First-principles data

| crystal | case | method | remark | co-adsorption energy of both molecules before reaction (negative if bound) [eV] | reaction energy (from the separated reactants to the separated products) [eV] | reaction energy (from the separated reactants to the adsorbed products, before desorption) [eV] | desorption energy of both gaseous products [eV] |
|---|---|---|---|---|---|---|---|
| α-quartz SiO₂(101̄0) at 7.6 vicinal silanol groups/nm² | etch step (*O)3Si(OH) + HF(g) + H2O(g) → (*O)3SiF + H2O(g) + H2O(g) (HF replacing OH, with H2O as the proton's relay), lateral cell size: 1.31 nm² | HSE06-D3(BJ)//r²SCAN+rVV10 | not checked against measurements | -1.34 | 0.06 | -1.32 | 1.38 |